Calculated properties

[r2SCAN+rVV10//rev-vdW-DF2] the reaction CH3NCH* → CH3N* + CH* on Al-terminated θ-CuAl2(001) (remark: not checked against measurements): reaction energy with each species adsorbed separately = -1.34 eV
[HSE] a-HfO2/a-SiO2 stack, O atom (bonded to 3 Hf at 2.02 to 2.08 Å; 1.3 Å into the amorphous HfO2 from the interface) in a stack (remark: one small model of the interface): ground-state IAO charge of O = -0.74 e
[PBE0-D3(BJ)//ωB97X-D3(BJ)] electron-attachment-induced SH loss from gas-phase LaCl2(SH) giving LaCl2⁻ (remark: not checked against measurements): 0 K thermochemical threshold energy = 2.81 eV
[ωB97M-V/SMD//B3LYP-D4] the sixth intermediate in the aqueous cleavage of the Si-N bond of Si(NH2)2F-NHSiH3 (a cluster model of silicon nitride) by water (helped by NH4⁺), 3 further explicit waters, etchant at 1 mol/L, associative path; at this point: adduct: WBI of the Si–N bond to the leaving group = 0.44, IAO charge on the central Si atom = 1.81 e, IAO charge on the leaving N = -0.93 e